formula  case  method  remark  ¹⁷O quadrupole coupling constant (C_Q) [MHz]
a-InGaZnO4 cooled at a rate of 270 × 10¹² K/s  O atom (bonded to 2 In and 2 Zn at 1.99 to 2.50 Å), defect-free, quenched sample 2  LAK on r2SCAN geometries  such values missed their lab check; a learned potential made the glass; the sign means little, as η is near 1  3.18